DFT results

formula & space group & system & method & remark & workfunction ϕ [eV] \\
\hline
orthorhombic Cu3Al & Pmmn, orthorhombic & unsupported nanowire of diameter 0.98 nm with its axis along [001], made, a shorter than b, 28 atoms per repeat, as Al7Cu21 & DFT-r2SCAN & this method missed its lab check on elements' work functions & 4.49 \\